Simulation summary

With r2SCAN on HSE06 geometries, we obtain for the scandium-lithium pair (ScAl–LiAl) in AlN (charge 0, spin 1, about Cs symmetry, nucleus: Al with 4 N at 1.87 to 1.89 Å, 1.89 Å from the atom with the most spin, mean of 2 alike) (remark: the isotropic part lacks core polarization) an isotropic ²⁷Al hyperfine coupling a of -12.6 MHz and an axial ²⁷Al hyperfine coupling b (A∥ = a + 2b) of 0.48 MHz.
With r2SCAN on HSE06 geometries, we obtain for the tantalum interstitial (Taᵢ) in α-Al₂O₃ (charge +1, spin 1, about S6 symmetry, nucleus: Al with 6 O at 1.85 to 1.98 Å, 5.15 Å from the atom with the most spin, mean of 6 alike) (remark: the isotropic part lacks core polarization) an isotropic ²⁷Al hyperfine coupling a of 0.68 MHz and an axial ²⁷Al hyperfine coupling b (A∥ = a + 2b) of 0.19 MHz.